{"formula": "Pt2PdSb2", "sg": "R-3m, #166", "case": "-2% strain applied along the [11-20] axis", "xc": "PBEsol+DMFT", "highest long-lived on-site d-electron moment in the paramagnetic (PM) phase [μ_B]": 0.008, "instantaneous d-shell moment (maximum over sites) [μ_B]": 0.711, "m*/m_band": 1.007}
{"formula": "TaMn2B4", "sg": "Immm", "xc": "PBEsol+DMFT", "highest long-lived on-site d-electron moment in the paramagnetic (PM) phase [μ_B]": 1.503, "instantaneous d-shell moment (maximum over sites) [μ_B]": 2.342}
{"formula": "MnWSe4", "sg": "C2/m, #12", "xc": "PBEsol+DMFT", "highest long-lived on-site d-electron moment in the paramagnetic (PM) phase [μ_B]": 2.807, "instantaneous d-shell moment (maximum over sites) [μ_B]": 3.145}
{"formula": "MnLiTl2H6", "sg": "P-3m1, #164", "xc": "PBEsol+DMFT", "highest long-lived on-site d-electron moment in the paramagnetic (PM) phase [μ_B]": 2.163, "instantaneous d-shell moment (maximum over sites) [μ_B]": 2.525}